Q: What does HSE06 give for MoP in P-6m2 (+1.5% biaxial strain in the (0001) plane)?
A: The electronic density of states near the Fermi level (within about 0.2 eV) is 0.316 states/eV per atom, the average Fermi velocity is 7.339 10⁵ m/s, the strain-induced change in total energy is 8.749 meV atom⁻¹ and the half-trace of the in-plane stress tensor (compression negative) is 6.368 GPa.

Q: What does rVV10 give for V3C2N in Immm?
A: The electronic density of states near the Fermi level (within about 0.2 eV) is 0.638 states/eV per atom.